Ga5AlN5P in P3m1, O substituting for N (site 1 of 5), 20% O; DFT-r2SCAN; near-Fermi-level density of states (DOS, window half-width ≈ 0.4 eV) 0.120 states/eV per atom
TiMo2ReS8 in Pmm2, P substituting for S (next to 2 Mo and 1 Ti), 1 in 16; GFN1-xTB (tight binding); near-Fermi-level density of states (DOS, window half-width ≈ 0.4 eV) 0.631 states/eV per atom
ThCr2Si2-type BaRh2As2 in I4/mmm, neutral Ba vacancy, 25-atom cell; DFT-PBEsol; near-Fermi-level density of states (DOS, window half-width ≈ 0.4 eV) 0.556 states/eV per atom
W3NbS5Se3 in Cm, neutral antisite sulfur on the selenium sublattice (next to 3 W), supercell of 24 atoms; GFN1-xTB (tight binding); near-Fermi-level density of states (DOS, window half-width ≈ 0.4 eV) 0.298 states/eV per atom
Ta2HfC3 in I4/mmm; DFT (LDA) (remark: doubtful); near-Fermi-level density of states (DOS, window half-width ≈ 0.4 eV) 0.292 states/eV per atom
In2NAs in R3m, ε_biaxial = -2%, strain plane (0001) in the ordered-cell basis; PBE+D3(BJ); near-Fermi-level density of states (DOS, window half-width ≈ 0.4 eV) 0.211 states/eV per atom
ZrSi2 in C2/c, Mo substituting for Zr, 1 in 10; DFT-r2SCAN; near-Fermi-level density of states (DOS, window half-width ≈ 0.4 eV) 0.304 states/eV per atom
Sn2ReMoS8 in Pmm2, neutral interstitial sulfur, supercell of 24 atoms; r²SCAN+rVV10; near-Fermi-level density of states (DOS, window half-width ≈ 0.4 eV) 0.306 states/eV per atom
TaTeF2 in P4/mmm; DFT-r2SCAN; near-Fermi-level density of states (DOS, window half-width ≈ 0.4 eV) 0.538 states/eV per atom
beta-cobalt, neutral monovacancy, supercell of 27 atoms; DFT-PBEsol; near-Fermi-level density of states (DOS, window half-width ≈ 0.4 eV) 1.148 states/eV per atom; spin polarisation in the vicinity of the Fermi level -63.38 %; maximum spin magnetic moment on a single atom 1.688 Bohr magnetons
CuCoGe2 in Pmn21, palladium substitutional on cobalt, 12.5% Pd substitution; DFT-PBE; near-Fermi-level density of states (DOS, window half-width ≈ 0.4 eV) 0.423 states/eV per atom
ordered Hf0.5Ti0.5C in R-3m, neutral antisite hafnium on the titanium sublattice, supercell of 28 atoms; DFT-r2SCAN; near-Fermi-level density of states (DOS, window half-width ≈ 0.4 eV) 0.136 states/eV per atom
Ti2S3O in Amm2; DFT-PBE; near-Fermi-level density of states (DOS, window half-width ≈ 0.4 eV) 0.163 states/eV per atom
VBiC2 in P3m1, zirconium substitutional on vanadium (5-fold site), 12.5% Zr substitution; r²SCAN+rVV10; near-Fermi-level density of states (DOS, window half-width ≈ 0.4 eV) 0.428 states/eV per atom
NbTi4C2N3 in R3m; DFT-r2SCAN; near-Fermi-level density of states (DOS, window half-width ≈ 0.4 eV) 0.370 states/eV per atom
ordered Cd0.2Mg0.8Se0.2Te0.8 in R-3m; rev-vdW-DF2; near-Fermi-level density of states (DOS, window half-width ≈ 0.4 eV) 0.212 states/eV per atom
WNb3Hf2N6 in P3m1; r²SCAN+D3(BJ); near-Fermi-level density of states (DOS, window half-width ≈ 0.4 eV) 0.306 states/eV per atom
Ta2HfSi9C12 in P31m; DFT-PBEsol; near-Fermi-level density of states (DOS, window half-width ≈ 0.4 eV) 0.205 states/eV per atom
Hf3WSi8 in Amm2, Zr substituting for Hf (site 2 of 2), 1 in 12; DFT-r2SCAN (remark: doubtful: the cells may differ in a second way, such as a distortion that only some of them made, so their differences needn't come from the stated change); near-Fermi-level density of states (DOS, window half-width ≈ 0.4 eV) 0.339 states/eV per atom
Cu3Au-type Ir3Hf; DFT (LDA); near-Fermi-level density of states (DOS, window half-width ≈ 0.4 eV) 0.750 states/eV per atom
La3YAl8 in P-4m2; DFT-PBE; near-Fermi-level density of states (DOS, window half-width ≈ 0.4 eV) 0.575 states/eV per atom; enthalpy of mixing ΔH_mix from the Fd-3m end members YAl2 and LaAl2 11.09 meV per atom
AlGa5Ru6 in Pmmm, neutral antisite aluminum on the gallium sublattice (site 1 of 3), supercell of 24 atoms; DFT-PBE; near-Fermi-level density of states (DOS, window half-width ≈ 0.4 eV) 0.793 states/eV per atom
Mn3ZnN in Pm-3m; DFT-PBEsol; near-Fermi-level density of states (DOS, window half-width ≈ 0.4 eV) 0.923 states/eV per atom; spin polarisation in the vicinity of the Fermi level -13.42 %; maximum spin magnetic moment on a single atom 1.293 Bohr magnetons; vs observed: Mn3ZnN (tetragonal): ordered moment 1.03 μB (for Mn, Mn I and II sites, below 140 K)
Si4C3Sn in P3m1; GFN1-xTB (tight binding); near-Fermi-level density of states (DOS, window half-width ≈ 0.4 eV) 0.167 states/eV per atom; Voigt–Reuss–Hill shear modulus 63.67 GPa; Hill Young's modulus EH 165.3 GPa; elastic modulus C11 216.0 GPa; elastic modulus C12 75.30 GPa; elastic modulus C13 95.39 GPa
AsP3 in R-3m; rev-vdW-DF2; near-Fermi-level density of states (DOS, window half-width ≈ 0.4 eV) 0.164 states/eV per atom; mixing energy relative to As and P in the R-3m structure 25.07 meV per atom; ν (Hill average) 0.200
ordered Hf0.5Ti0.5Si in Pmc21, silver substitutional on titanium, 1 out of 8; r²SCAN+rVV10; near-Fermi-level density of states (DOS, window half-width ≈ 0.4 eV) 0.376 states/eV per atom
Ru2NbTi in P4/mmm, silver substitutional on titanium, 25% Ag doping, +1% biaxial strain in the (001) plane; DFT-PBE (remark: doubtful); near-Fermi-level density of states (DOS, window half-width ≈ 0.4 eV) 0.493 states/eV per atom
Ni4CoRu3 in P2/m, platinum substitutional on nickel (next to 4 Ni and 8 Ru), 1 out of 16; DFT-r2SCAN; near-Fermi-level density of states (DOS, window half-width ≈ 0.4 eV) 1.143 states/eV per atom; spin polarisation in the vicinity of the Fermi level -19.86 %; net μ_spin per cell 21.37 Bohr magnetons; maximum spin magnetic moment on a single atom 2.116 Bohr magnetons
In3NPAs in P3m1, neutral missing nitrogen atom, supercell of 24 atoms; DFT (LDA); near-Fermi-level density of states (DOS, window half-width ≈ 0.4 eV) 0.203 states/eV per atom
AgCaGe in P-62m; DFT-r2SCAN; near-Fermi-level density of states (DOS, window half-width ≈ 0.4 eV) 0.509 states/eV per atom
orthorhombic TiNiSi in Pnma; DFT (LDA); near-Fermi-level density of states (DOS, window half-width ≈ 0.4 eV) 0.538 states/eV per atom
fcc Ca in Fm-3m; AM05; near-Fermi-level density of states (DOS, window half-width ≈ 0.4 eV) 1.168 states/eV per atom; polarization-averaged intraband plasma energy 4.205 eV; orientation-averaged ρλ product 12.13 10⁻¹⁶ Ω m²